DFT results

r2SCAN+rVV10 run on free-standing wurtzite (P6_3mc) ZnO(0001) slab with 7 cation layers, 2×2 cell, with 2 × (OH⁻ added on the positive face and H⁺ added on the negative face), doped with 1 Ga for Zn and 1 N for O per 36 Å² cell, dopants in the middle layers (remark: not checked against measurements) finished: nearest Ga–N separation = 1.86 Å, mean change in the vectors of bonds distant from the dopant sites = 0.01 Å